First-principles data

We ran PBE on a (11-20) slab of In2CTe [R3m, rhombohedral] (8.0 Å thin film) and found that its E_vac − E_CBM is 4.23 eV.
We ran r²SCAN on a (010) slab of InGaAlP3 [Cm, monoclinic] (7.9 Å thin film) and found that its E_vac − E_CBM is 4.01 eV.
We ran PBE on a (11-20) slab of In2NSb [R3m, rhombohedral] (3.9 Å thin film) and found that its E_vac − E_CBM is 3.94 eV.
When a (11-20) slab of AgHF2 [R-3m, rhombohedral] (9.3 Å thin film) is calculated with HSE03, the E_vac − E_CBM is 3.51 eV.
We ran PBEsol on a (110) slab of zinc-blende SnGe (H-capped slab of thickness 10.8 Å) and found that its E_vac − E_CBM is 3.93 eV.
Measurements on CdS (P63mc) find an electron affinity of 4.5 eV. When a (11-20) slab of wurtzite CdS [P63mc, hexagonal] (4.2 Å thin film) is calculated with PBE, the E_vac − E_CBM is 3.83 eV.
We ran r2SCAN+rVV10 on the (010) surface of TaVO5 [P21/m] (3.7 Å film) and found that its E_vac − E_CBM is 4.94 eV.
In experiments on SrTiO3 (Pm-3m), the electron affinity is 3.9 eV. When a (100) slab of antiferrodistortive SrTiO3 (5.6 Å thin film) is calculated with PBE, the E_vac − E_CBM is 2.34 eV.
We ran HSE06@PBE on a (11-20) slab of K2PtC2 [P-3m1, trigonal] (7.8 Å thin film) and found that its E_vac − E_CBM is 2.20 eV.
We ran PBE on a (100) slab of Ga4AlN5 [I-4, tetragonal] (7.1 Å thin film) and found that its E_vac − E_CBM is 5.46 eV.
When a (010) slab of SnGeO4 [Cmmm, orthorhombic] (6.6 Å thin film) is calculated with PBEsol, the E_vac − E_CBM is 6.38 eV.
We ran r2SCAN+rVV10 on an ultrathin sheet of CdMnCl4 [P2/m, monoclinic] (N = 2 layers) and found that its E_vac − E_CBM is 3.86 eV.
When a (10-10) slab of 4H-SiC (H-capped slab of thickness 10.7 Å) is calculated with PBE+D3(BJ), the E_vac − E_CBM is 2.44 eV.
When the (100) surface of HfZrO4 [P21] (10.1 Å film) is calculated with LAK, the E_vac − E_CBM is 3.60 eV.
We ran PBE on a (10-10) slab of MgZnO2 [R-3m, rhombohedral] (5.3 Å thin film) and found that its E_vac − E_CBM is 3.80 eV.
We ran LDA on the (11-20) surface of BeZn2S3 [P3m1] (5.5 Å film) and found that its E_vac − E_CBM is 4.07 eV.